MgInGaTe4 (I-4, no. 82) was studied in r2SCAN+rVV10, where its ρ_calc equals 5.12 g/cm^3 and its cohesive energy (E_coh) equals 3.09 eV/atom.
Within r2SCAN meta-GGA, LiIn2P2 (R-3m, no. 166) is found to have a ρ_calc of 4.31 g/cm^3, a formation energy with respect to competing phases of 24 meV atom⁻¹ and a cohesive energy (E_coh) of 3.09 eV/atom.
Within r2SCAN meta-GGA, Ba2NiRhN2 (Pmmm, no. 47) is found to have a ρ_calc of 6.58 g/cm^3, a formation energy with respect to competing phases of 32 meV atom⁻¹, a cohesive energy (E_coh) of 4.51 eV/atom and a Fermi-level density of states of 0.44 per eV per atom.
Within r2SCAN+rVV10, Al2TeS4 (I4/m) is found to have a ρ_calc of 3.20 g/cm^3, a formation energy with respect to competing phases of 28 meV atom⁻¹ and a cohesive energy (E_coh) of 4.06 eV/atom.
Within r2SCAN meta-GGA, LiRh2As (Fm-3m, no. 225) is found to have a ρ_calc of 9.41 g/cm^3, a formation energy with respect to competing phases of -36 meV atom⁻¹, a cohesive energy (E_coh) of 4.40 eV/atom and a Fermi-level density of states of 0.35 per eV per atom.
Ta3Sb (Pm-3n, no. 223) was studied in r2SCAN meta-GGA, where its ρ_calc equals 15.08 g/cm^3, its formation energy with respect to competing phases equals -7 meV atom⁻¹, its cohesive energy (E_coh) equals 6.77 eV/atom and its Fermi-level density of states equals 0.30 per eV per atom.
Within r2SCAN meta-GGA, Li2BC (R-3m, no. 166) is found to have a ρ_calc of 1.52 g/cm^3, a cohesive energy (E_coh) of 4.56 eV/atom and a Fermi-level density of states of 0.128 per eV per atom.
Within r2SCAN meta-GGA, cotunnite HfO2 (Pnma, no. 62) is found to have a ρ_calc of 11.76 g/cm^3, a formation energy with respect to competing phases of 116 meV atom⁻¹ and a cohesive energy (E_coh) of 7.70 eV/atom. When HfO2 (phase not stated) is measured, the cohesive energy is 7.98 eV per atom (atomization enthalpy at 298 K, from measured heats, thermochemical cycle). When HfO2 (tetragonal, P42/nmc) is measured, the density is 10.01 g/cm³ (theoretical density).
Within r2SCAN meta-GGA, CsNaAu (Cmcm, no. 63) is found to have a ρ_calc of 4.10 g/cm^3, a formation energy with respect to competing phases of 126 meV atom⁻¹, a cohesive energy (E_coh) of 1.87 eV/atom and a Fermi-level density of states of 0.52 per eV per atom.
Within r2SCAN+rVV10, Li3Pa7P6S10 (P1, no. 1) is found to have a ρ_calc of 6.18 g/cm^3 and a cohesive energy (E_coh) of 5.49 eV/atom.
Within r2SCAN+rVV10, MgZr2CF4 (R-3m) is found to have a ρ_calc of 5.10 g/cm^3, a formation energy with respect to competing phases of 61 meV atom⁻¹, a cohesive energy (E_coh) of 6.08 eV/atom and a Fermi-level density of states of 0.16 per eV per atom.
Pb2HgBr6 (P-1, no. 2) was studied in optB86b-vdW, where its ρ_calc equals 6.15 g/cm^3 and its formation energy with respect to competing phases equals 19 meV atom⁻¹.